* full-Heusler BiPd<sub>2</sub>Ho: DFT-r2SCAN (remark: 4f moments left out) magnetic moment 0.00 μ_B/atom
* Zr<sub>3</sub>C<sub>2</sub> (R-3c): PBEsol, at 300 K with vibrations finite-temperature volume V at 300 K (DFT-PBEsol, vibrations included) 15.18 Å^3/atom
* La3Ge2Br3 (C2/m): r²SCAN+rVV10 volume 29.8 Å^3/atom
* Y<sub>2</sub>CaSe<sub>4</sub> (I-42d): r²SCAN+rVV10 pressure coefficient of the mean refractive index 16.48 10⁻³ per GPa, maximum stress-optic coefficient 8.93 per TPa, maximum acousto-optic figure of merit M<sub>2</sub> for longitudinal waves 22.25 10⁻¹⁵ s³/kg, max. Brillouin FOM (n⁷p²/ρv) 917 10⁻⁹ m² s/kg
* RbCuS (Cmcm): r²SCAN+rVV10 calculated smallest valence-to-conduction band separation at the same k-point 1.86 eV
* RhSc<sub>2</sub>O<sub>2</sub> (I4/mmm): r²SCAN+rVV10 magnetic moment 0.10 μ_B/atom
* V<sub>3</sub>O<sub>10</sub>P (P-4): r²SCAN+rVV10 G 43.2 GPa, elastic modulus (E) 99.9 GPa
* PtRa<sub>4</sub>Se<sub>3</sub> (Pm-3m): r²SCAN+rVV10 static dielectric constant 14.5